Calculated properties

Formula, Space group, Case, Functional, Remark, Result, measured
Ga2Al3P2As3, Imm2, -1% biaxial strain in the (100) plane, DFT-PBE, -, longest As bond length in the first coordination shell 2.466 Å; out-of-plane strain normal to (100) 0.581 %, -
ZrSnS2Se2, P3m1, uniaxial strain ε = -1% along [1-100], PBE+D3(BJ), doubtful, electron band mass 0.42 m_e, -
ordered In0.25Ga0.75S, P3m1, "+3% strain along the [1-100] axis, no transverse cell relaxation", MACE-MPA-0+D3(BJ) (machine-learned potential), -, E(ε) − E(0) 5.882 meV/atom; longitudinal stress in uniaxial tension (+) or compression (−) 2.567 GPa, -
TiWAl2, I4/mmm, -, RPBE, -, calculated energy band gap 0.00 eV, -
W2MoO9, Cmmm, uniaxial strain ε = +1% along [100], DFT-PBE, doubtful: the gap is so narrow that the bands may be inverted, directionally averaged hole effective mass (harmonic mean) 1.935 m_e, -
Mo2ZrVSe8, P-3m1, -, HSEsol, -, calculated energy band gap 0.00 eV, -
ordered Ge0.5Si0.5O2, P21, -, PBE+D3(BJ), -, electron band mass 0.59 m_e, -
TiMo7, C2/m, uniaxial strain ε = -3% along [001], PET-OMAD-S (machine-learned potential), -, volume per atom 15.2 Å³ per atom, -
Ga4TeSe2S, P3m1, -, PET-MAD-S 1.6+D3(BJ) (machine-learned potential), -, lowest optical phonon frequency at Γ (imaginary shown as negative) 19.83 cm⁻¹, -
NbO2 (niobium(IV) oxide), C2/m, "(001) biaxial strain, ε = +1.5%", DFT-PBE, -, lattice parameter along the a axis 13.46 Å; unit-cell parameter b 3.944 Å; c-axis length 6.811 Å; density 4.940 g cm⁻³; mean nearest-neighbour distance 1.955 Å; shortest Nb nearest-neighbour distance 1.788 Å, "unstrained NbO2 (I41/a): density 5.9 g/cm³ (single crystal, 293 K)"
InAlC, F-43m, -, DFT-PBE, doubtful, ⟨vF⟩ 10.83 10⁵ m/s, -
Sr2ZrPbO6, P4mm, -, SevenNet-0 (machine-learned potential), -, Voigt–Reuss–Hill shear modulus 35.94 GPa; modulus of elasticity (Hill average) 96.70 GPa; elastic modulus C11 213.8 GPa; elastic modulus C12 69.21 GPa; elastic modulus C13 70.39 GPa; elastic modulus C33 123.4 GPa, -
InGaP2, P3m1, +1.6% biaxial strain in the (0001) plane, GFN1-xTB (tight binding), -, volume per atom 24.7 Å³ per atom, -
CdZnSeTe, R3m, uniaxial strain ε = +1% along [1-100], HSE06@PBE, -, calculated smallest valence-to-conduction band gap at the same k-point 1.492 eV, -
NbMo2, P-3m1, "(0001) biaxial strain, ε∥ = +3.6%, ε⊥ = 0", rSCAN, -, density of states within about 0.2 eV of the Fermi energy 0.534 states/eV per atom; ⟨vF⟩ 7.165 10⁵ m/s, -
hexagonal yttrium monoaluminate, P63/mmc, -, HSE06@PBE, -, calculated energy band gap 5.40 eV, -
Sc6AlN7, C2/m, -, HSE06+D3(BJ)-ATM, -, calculated smallest valence-to-conduction band gap at the same k-point 1.807 eV, -
Sb2TaNbS8, -, free-standing 2D crystal, PET-OMAD-S (machine-learned potential), without LO-TO splitting, top zone-centre optical mode 339 cm⁻¹, -
TaVO5, P21/m, -, optB86b-vdW, -, E_form -2.71 eV per atom, -
PbSrSn2O6, Fm-3m, -, DFT-PBE, -, volume per atom 13.9 Å³ per atom, -
ScFe2, Fd-3m, -, DFT-PBEsol, -, E_form -0.31 eV per atom, -
HfZrSe2Te2, -, free-standing 2D crystal, HSEsol, "doubtful: the step to a band edge, which was taken from another method's bands, may not hold here", conduction band minimum below the vacuum level 4.81 eV, -
CuAu-I-type GaAs0.5Sb0.5, -, "(001) biaxial strain, ε = +3%", DFT-r2SCAN, -, volume per atom 26.6 Å³ per atom, -
layered perovskite K2La2Ti3O10, -, "(110) biaxial strain, ε = +1.6%", DFT-PBE, -, electron band mass 0.65 m_e, -
tetragonal PbTiO3, P4mm, +1% biaxial strain in the (001) plane, DFT-PBE, -, calculated smallest valence-to-conduction band gap at the same k-point 2.932 eV, -
AuBiCl4, C2/m, -, RPBE, -, electron band mass 0.76 m_e, -
MoRu, P-3m1, -, DFT-r2SCAN, -, density of states within about 0.2 eV of the Fermi energy 0.979 states/eV per atom, -
Co3NiPt4, Im-3m, -, PET-OMat-S (machine-learned potential), without LO-TO splitting, top zone-centre optical mode 222 cm⁻¹, -
ordered Sn0.5Si0.5O2, C2, uniaxial strain ε = +0.8% along [010], DFT-PBEsol, doubtful, directionally averaged hole effective mass (harmonic mean) 6.668 m_e, -
YAg2ScH8, I-4, -, DFT-PBEsol, -, directionally averaged hole effective mass (harmonic mean) 0.358 m_e, -
Co3Sn3Si, Cm, "+2% biaxial strain in the (001) plane, other dimensions held", DFT-r2SCAN, -, mean nearest-neighbour distance 2.425 Å; shortest Co nearest-neighbour distance 2.268 Å; longest Co bond length in the first coordination shell 3.024 Å, -
Mg4VN4, P-43m, "(001) biaxial strain, ε = +1.2%", MACE-MPA-0 (machine-learned potential), -, volume per atom 12.5 Å³ per atom, -